According to r2SCAN, a neutral vacant chromium site in Zr2Ti2CrN5 (I4/mmm) (50-atom host supercell, chemical potentials taken from the elemental phases) has a defect formation energy of -0.2 eV.
According to PBEsol, a neutral Al-on-Zn antisite (next to 3 Al and 9 Zn) in Zn4Al3 (P63/m) (28-atom cell, Al-rich) has a defect formation energy of 0.2 eV.
According to PET-OMat-S+D3(BJ) (machine-learned potential), a neutral vacant iodine site in K2TeBr4I2 (C2/m) (36-atom host supercell, chemical potentials taken from the elemental phases) has a defect formation energy of 1.6 eV.
At the r2SCAN level, a neutral vacant magnesium site (site 4 of 5) in anti-B-sesquioxide-type magnesium nitride (C2/m) (45-atom simulation cell, Mg-rich chemical potentials) shows a defect formation energy of 4.8 eV.
According to r2SCAN, a neutral Pd vacancy (next to 4 Nb and 8 Pd) in NbPd6Zn (P4/mmm) (32-atom cell, from the pure elements) has a defect formation energy of 1.9 eV.
According to r2SCAN, a neutral In-on-Se antisite in In4Sb3Se (I-42m) (32-atom cell, from the pure elements) has a defect formation energy of 0.2 eV.
According to MACE-MPA-0 (machine-learned potential), neutral interstitial oxygen in Y3Zn (P4/mmm) (32-atom simulation cell, Y-rich chemical potentials) has a defect formation energy of -6.0 eV.
According to r2SCAN, a neutral copper antisite on the gold site (12-fold site) in Au8CuSn2 (Immm) (33-atom host supercell, chemical potentials taken from the elemental phases) has a defect formation energy of -0.2 eV.
According to r2SCAN+SOC, a neutral Ta vacancy (17-fold site) in Ta5Si3N (P63/mcm) (36-atom cell, from the pure elements) (remark: doubtful: it includes the strain energy of another functional's geometry) has a defect formation energy of 2.2 eV.
According to r2SCAN+SOC, a neutral vacant tin site in MgAgSn (I4/mmm) (30-atom host supercell, chemical potentials taken from the elemental phases) (remark: doubtful: it includes the strain energy of another functional's geometry) has a defect formation energy of 0.5 eV.
At the HSE06 level, a neutral vacant aluminum site (5-fold site) in BaAuAl6 (P4/mmm) (32-atom host supercell, chemical potentials taken from the elemental phases) (remark: doubtful: it includes the strain energy of another functional's geometry) shows a defect formation energy of 1.5 eV.
According to PBEsol, a neutral titanium antisite on the cobalt site in TiCrCo2 (P4/mmm) (32-atom host supercell, chemical potentials taken from the elemental phases) (remark: doubtful) has a defect formation energy of 0.9 eV.
According to WC, a neutral vacant zinc site (site 1 of 2) in Zr5Zn2Sn (Fmmm) (32-atom host supercell, chemical potentials taken from the elemental phases) (remark: doubtful: it includes the strain energy of another functional's geometry) has a defect formation energy of 1.6 eV.
According to r2SCAN+D3(BJ), neutral interstitial platinum in TiSn2PtS8 (P2/m) (24-atom host supercell, chemical potentials taken from the elemental phases) has a defect formation energy of 0.7 eV.
According to PET-OMat-S (machine-learned potential), a neutral vacant carbon site (site 2 of 6) in Hf2Ta3VC6 (P3m1) (48-atom host supercell, chemical potentials taken from the elemental phases) has a defect formation energy of 1.0 eV.
At the TM level, a neutral vacant indium site (site 4 of 5) in In5Ga2As2Sb5 (R3m) (42-atom host supercell, chemical potentials taken from the elemental phases) (remark: doubtful: it includes the strain energy of another functional's geometry) shows a defect formation energy of 2.0 eV.